{"compound": "rhombohedral ScAlN2", "space_group": "R-3m, No. 166", "system": "(10-10) slab, 5.3 Å thick", "method": "r2SCAN", "remark": "doubtful: it includes the strain energy of another functional's geometry", "specific surface energy [J m⁻²]": 3.10}
{"compound": "hexagonal RbSn3", "space_group": "P63/mmc, No. 194", "system": "(0001) slab, 10.7 Å thick", "method": "PET-MAD-S 1.6 (machine-learned potential)", "specific surface energy [J m⁻²]": 0.23}
{"compound": "monoclinic Na2CoGaO4", "space_group": "C2/m, No. 12", "system": "(010) slab, 7.3 Å thick", "method": "vdW-DF-cx", "remark": "doubtful: it includes the strain energy of another functional's geometry", "specific surface energy [J m⁻²]": 1.77}
{"compound": "trigonal CuInSSe", "space_group": "P3m1, No. 156", "system": "(11-20) slab, 4.0 Å thick", "method": "PBE", "remark": "doubtful: it includes the strain energy of another functional's geometry", "specific surface energy [J m⁻²]": 0.20}